According to r²SCAN+rVV10, the etch step (*Si)2(*SiF)SiF → the surface without it + SiF2(g) (SiF2 leaving, with its neighbour's F; biaxially strained by +2%) on Si(100)-(2×1):F with one F per dimer atom (cell area 1.23 nm²) has a zero-point energy correction to the activation energy of -0.11 eV.
According to one-shot HSE06 on r²SCAN+rVV10 orbitals and geometries, an unsupported 6-cation-layer (111) slab cleaved from ferroelectric o-ZrO2 (Pca21) (polarization along c, 1×2 surface cell, positive and negative polar surfaces bearing 2 OH⁻ and 2 H⁺ respectively, Al-doped (2 on Zr sites, with 1 O vacancy, per 92 Å² cell), dopants in the surface cation layer on the negative side) (remark: not checked against measurements; includes a lasting rearrangement of the host) has an energy of solution with corundum consumed and monoclinic ZrO2 released of 0.502 eV per Al.
At the r²SCAN with HSE06 band edges level, Rh incorporated on the Ga sublattice (Rh_Ga) in α-Ga2O3 (remark: such peaks were too low in GaN) shows a PL band maximum ħω_max for radiative capture of a CBM electron in charge state +1 of 1.98 eV.
According to r2SCAN, a Ga atom (bonded to 4 O; 3.56 Å from the defect) at interstitial H (charge -1; as a hydroxyl; nearest metals Ga at 2.4 Å, Ga at 2.6 Å, Ga at 2.7 Å, Zn at 3.0 Å and Ga at 3.2 Å) in amorphous Ga-Zn oxide (Ga:Zn = 5:1) (remark: not checked against measurements; a learned potential made the glass; metals trap two of the electrons; without the cell's charged background, about 0.2 eV higher per unit of positive charge; with the core hole its sign may differ) has an initial-state Ga 1s core-level binding energy shift relative to the Ga average in the defect-free film of -0.54 eV and an initial-state gallium 1s core-electron binding energy minus that of the same atom without the defect of 0.00 eV.
According to r2SCAN, Zn incorporated on the Al sublattice (Zn_Al) in zinc-blende AlAs (most stable geometry for each charge state) (remark: not checked against measurements) has a relaxation volume of the defect with charge 0 of -0.2 Å³, a rate of change of formation energy with (001) in-plane biaxial tensile strain at charge 0 of 1 meV/%, a dE_f/dε for uniaxial stress ∥ [110] (ε > 0 in tension, q = 0, min. over orientations) of -22 meV/% and a dE_f/dε for uniaxial stress ∥ [110] (ε > 0 in tension, q = 0, max. over orientations) of 23 meV/%.
According to r²SCAN+rVV10, one F atom interacting with a free-standing 1H-WS2 monolayer containing one V_S on its top face (at the transition state for permeation) (remark: bonds of the sheet break open) has a perpendicular height above the median plane of the sheet of -0.93 Å, a net atomic charge of F from Bader analysis of -0.73 e, an on-site magnetic moment of F within the PAW radius of 0.07 μB, a minimum interatomic distance d_min between guest fluorine and the sheet's tungsten of 1.95 Å, a largest atomic shift in the 2D host lattice of 1.07 Å and an E_def(sheet) of 4.76 eV.
At the transition-state theory on r²SCAN+rVV10 level, the reaction Si-O + NH3 → Si-NH2 + H-O of one molecule with one Si-O bond in amorphous Zn2SiO4 network (at one 1.6 Å bond chosen for a low-energy saddle point, where the Si under attack has 4 O neighbours and the leaving O has 1 Si and 1 Zn, its other bond lying at 109° to this one) (remark: not checked against measurements; a learned potential made the glass; other bonds change too; the search is unsure in glasses with a metal; leaves out any barrier to the bond's final parting; includes a lasting rearrangement of the glass; no tunnelling or back reaction) shows a reaction rate per bond at 400 °C in equilibrium with a gas reservoir at 1 bar (log10 of the value in s⁻¹) of 2.3 and a reaction rate per bond at 900 °C in equilibrium with a gas reservoir at 1 bar (log10 of the value in s⁻¹) of 3.4.
At the ωB97M-V/SMD//B3LYP-D4 level, TS1 for Y-O cleavage of Y(OH)F(H2O)-OY(OH)2(H2O) (Y2O3 cluster model) by aqueous F⁻ (3 further explicit waters, etchant at 1 mol/L, a path on which the metal first binds the new group; at this point: Y-F forms) shows a WBI(Y–O_leaving) of 0.41 and a forming-bond Y–F Wiberg index of 0.11.
At the PBEsol ΔSCF on HSE06 geometries level, an O atom (bonded to 3 Al at 1.75 to 1.88 Å; 4.2 Å from the defect's centre; 5.3 Å into the amorphous Al2O3 from the other interface) at interstitial H (charge +1; 5.1 Å into the amorphous Al2O3 from the interface) in a stack of Al2O3 on SiO2 (both amorphous) (remark: atoms' shifts narrowly missed their lab check; one small model of the interface; includes a wider rearrangement of the stack) shows an oxygen 1s binding energy minus its average over the interior of the amorphous Al2O3 lacking the defect of 0.89 eV, an initial-state component of the O 1s binding-energy shift, referenced to the average peak position inside the pristine a-Al2O3 of 0.94 eV and a core-hole relaxation contribution to the O 1s chemical shift vs. the defect-free a-Al2O3 interior average of -0.05 eV.
At the PBEsol level, the band of the scissor of CH2 bonded to C and N (mixed with the antisymmetric deformation of CH3 bonded to C; antisymmetric deformation of CH3 bonded to N; the lower in wavenumber of 2 such; one mode per cell) at the reacting site before the step O-H* + (O)2Hf(NEtMe)2* → (O)3Hf(NEtMe)* + HNEtMe (earlier: Hf(NEtMe)4 binds at O-H and loses NEtMe as HNEtMe, then the grafted group loses NEtMe as HNEtMe to another O-H) on SiO2 (amorphous, surface OH: 4.1 nm⁻²) (1.5 nm² surface cell) (remark: not checked against measurements; one small patch, and a learned potential made the glass) shows an IR intensity per cell with the field normal to the surface of 0.3 km/mol.
At the harmonic transition-state theory on optB88-vdW//rev-vdW-DF2 level, the reaction Rh(EtCp)(cod)* → Rh(cyclo[C(CHCH3)CHCHCHCH])(cod)* + H* on Rh(111) precovered with 7.6 O per nm² (1.57 nm² cell, cod: 1,5-cyclooctadiene) (remark: the same calculation in rev-vdW-DF2 missed its lab check on clean surfaces' barriers; the layer has a lower arrangement that the search missed; the layer rearranges into a higher form than its reference, and a lower one may exist; the search may have missed a lower arrangement of the layer; any barrier to entering the layer is left out; may be too fast, as any rise to the separated fragments isn't counted) shows a decadic logarithm of the reactive sticking coefficient at 300 °C in the absence of blocking by the layer of -0.3.
According to HSE06, Si on N's site next to Si on N's site in beta-Si3N4 (P63/m) (in its lowest form at each charge) (remark: not checked against measurements) has a relaxation volume of the defect with charge 0 of 32.1 Å³, a rate of change of formation energy with (001) in-plane biaxial tensile strain at charge 0 of -1179 meV/% and a strain derivative of the defect formation energy under uniaxial tension along [100], charge state 0 of -340 meV/%.
At the LDA on r²SCAN+rVV10 geometries level, a free-standing (-111) film of 6 cation layers cut from monoclinic (P21/c) HfO2 (with 2 H2O taken up on each face, doped with 2 La for Hf and 1 O vacancy per 44 Å² cell, dopants in the middle layers) (remark: not checked against measurements) shows an energy of solution of lanthanum from hexagonal La2O3, forming monoclinic HfO2 of 0.882 eV per La.
At the RPBE//rev-vdW-DF2 level, acac(ads) → CH3C(O)CHC(CH2)O(ads) + H(ads) on RuAl(110) with mixed Al/Ru termination (acac: acetylacetonate) (remark: not checked against measurements) shows a ΔE_r (each adsorbed species calculated separately) of -0.02 eV.
At the rev-vdW-DF2 level, the band of the antisymmetric C-H stretch of CH2 bonded to C and three Ru (one mode per cell) at the reacting site before the step Et* → CH2=CH2* + H* (earlier: Et is adsorbed alone) on pristine Ru(0001) (1.0 nm² surface cell) (remark: not checked against measurements) shows an IR intensity per cell with the field normal to the surface of 0.0 km/mol.
At the harmonic transition-state theory on r²SCAN+rVV10//rev-vdW-DF2 level, the loss of one H atom from adsorbed HCOOH to the Mo(110) surface, leaving COOH* and H*, at a (CH3)3CN precoverage of 2.9 per nm² (supercell area of 1.75 nm²) (remark: the same calculation in rev-vdW-DF2 missed its lab check on clean surfaces' barriers; any barrier to entering the layer is left out) shows a decadic logarithm of the reactive sticking coefficient at 300 °C in the absence of blocking by the layer of 0.0.
According to PBEsol, Re_5/1T-HfS2 (monolayer) (lowest-energy isomer identified, without surface reaction) (remark: the same calculation in r2SCAN+rVV10 missed its lab check; a much lower form may have been missed; a larger cell may hold a lower, longer shape; rests on an intact structure that is metastable against reacting with the surface; the flat form isn't level) has an energy gain per atom on clustering of isolated adatoms (positive if clustering is favorable) of 0.66 eV, an energy cost of splitting off one atom as an isolated adatom of 0.82 eV, an energy per metal atom referenced to the bulk phase of the metal of 2.96 eV and a cohesive energy per atom of the adsorbed cluster, including its bonding to the surface, vs. free atoms (positive = bound) of 5.82 eV.
At the r²SCAN+rVV10//rev-vdW-DF2 level, atomic I adsorbed on Si-terminated MnP-type RhSi(011) (axes b < a < c) precovered with 8.8 I per nm² (supercell area of 1.58 nm²) (remark: the same calculation in rev-vdW-DF2 missed its lab check on clean surfaces; the layer rearranges into a higher form than its reference, and a lower one may exist) shows an E_ad (negative = bound) of -0.90 eV and a ΔΔE_ads vs. clean surface (positive = weaker binding) of 1.69 eV.
According to r2SCAN, a defect pair of Y incorporated on the Ti sublattice and Mg incorporated on the Ti sublattice (Y_Ti–Mg_Ti) in anatase TiO2 (I41/amd) (charge state -1) has a Bader partial charge q on one oxygen atom lying 0.9 Å from the defect center of -0.77 e, a Bader partial charge q on one oxygen atom lying 2.3 Å from the defect center of -0.66 e, a ⟨q_Bader⟩ over 2 O atoms at 2.6 Å from the defect centre of -1.19 e, a Bader partial charge q on one oxygen atom lying 2.7 Å from the defect center of -1.22 e, a Bader partial charge q on one titanium atom lying 2.9 Å from the defect center of 2.25 e and a ⟨q_Bader⟩ over 2 O atoms at 2.9 Å from the defect centre of -1.21 e.
At the PBEsol on HSE06 geometries level, a defect pair of F incorporated on the O sublattice and Cl incorporated on the O sublattice (F_O–Cl_O) in alpha-Al2O3 (charge -1, spin 1/2, about C1 symmetry, nucleus: O with 3 Al at 1.76 to 1.85 Å, 2.6 Å from the atom with the most spin) (remark: this charge is never the stable one) shows an a_iso(¹⁷O) of -56.7 MHz, a ¹⁷O anisotropic hfi parameter (A∥ − a)/2 of -6.45 MHz, a C_Q(¹⁷O) of 3.18 MHz and a local spin population from Voronoi analysis of 0.048 electrons.
At the binary-encounter-Bethe (BEB) theory on G0W0 levels//ωB97X-D3(BJ) level, gaseous SiH(NMe2)3 (name: tris(dimethylamino)silane (3DMAS)) (remark: not checked against measurements) shows a k_iz (Maxwellian, T_e = 2 eV) of 1e-15 m³/s, a k_iz (Maxwellian, T_e = 3 eV) of 6.9e-15 m³/s, a k_iz (Maxwellian, T_e = 5 eV) of 4.1e-14 m³/s and a k_iz (Maxwellian, T_e = 10 eV) of 2.1e-13 m³/s.
According to PBEsol on HSE06 geometries, a Pt interstitial (Pt_i) in wurtzite GaN (P63mc) (charge +1, spin 1/2, about C1 symmetry, nucleus: Ga with 4 N at 1.92 to 1.98 Å and 1 Pt at 2.65 Å, 2.65 Å from the atom with the most spin) (remark: the isotropic part lacks core polarization) has a gallium-69 contact hyperfine constant of -19.0 MHz and a ⁶⁹Ga anisotropic hyperfine parameter b (A∥ = a + 2b) of 0.55 MHz.
According to RPBE//rev-vdW-DF2, an Al(CH3) adlayer on Al-terminated D0₂₃ ZrAl3(110) (supercell area of 1.47 nm²) (remark: not checked against measurements) has an E_f per adsorbate at 10.9 nm⁻² (average, referenced to Al(s), CH4(g) and H2(g)) of 1.02 eV.
At the HSE06 level, C_i near the SiO2/4H-SiC(0001) and (000-1) interfaces (structure model 3) (3.6 Å into the 4H-SiC from interface 2, the C face, (000-1), of 4H-SiC against SiO2, bonded to 1 C + 3 Si at charge +2, bonded to 1 C + 3 Si at charge -2) (remark: one site in one model; this method missed its lab check) shows a (+2/+1) charge transition level above the VBM of 4H-SiC of 0.82 eV, a +2/+1 transition level below the CBM of 4H-SiC of 2.31 eV, a +2/+1 trap level above the valence band edge of amorphous SiO2 of 3.51 eV, an E_CBM(a-SiO2) − ε(+2/+1) of 3.96 eV, a (+1/0) charge transition level above the VBM of 4H-SiC of 1.51 eV and a +1/0 transition level below the CBM of 4H-SiC of 1.63 eV.